Calculated properties

FeMn₂CSn (space group P4/mmm), under 4 GPa / r²SCAN / net magnetic moment: 1.74 μB/atom
FeBi₂ScO₆ (space group R3), [0001] axis strained uniaxially by +1.5% / optB88-vdW (remark: not the ground state) / net magnetic moment: 0.50 μB/atom
CrLi₂Se₂ (space group P-4m2) / r²SCAN+rVV10 / net magnetic moment: 0.80 μB/atom
CoI2 (space group P4/mmm) / SCAN (remark: not the ground state) / net magnetic moment: 0.87 μB/atom
SrNi2B2O7 (space group C2) / PBE+U / net magnetic moment: 0.00 μB/atom
Co3Cu2 (space group C2/m), +1.6% biaxial strain in the (100) plane, other dimensions held / GGA-PBEsol / net magnetic moment: 0.99 μB/atom
NbMoCo6 (space group P-6m2), -1.2% uniaxial strain along [11-20] / GGA-PBE / net magnetic moment: 0.24 μB/atom
SnRuSr₂O₆ (space group C2/m), shear strain of +1.5% between the [010] and [001] directions / LDA / net magnetic moment: 0.20 μB/atom
siderite (FeCO₃), [1-100] axis strained uniaxially by -1.5% / GGA-PBEsol / net magnetic moment: 0.80 μB/atom
HfTi₂MnO₆ (space group R3) / r²SCAN / net magnetic moment: 0.55 μB/atom
Au₄Cr (space group I4/m) / GGA-PBEsol / net magnetic moment: 0.76 μB/atom
YbReMnSb2 (space group P3m1), +1.5% uniaxial strain along [0001] / RPBE / net magnetic moment: 0.49 μB/atom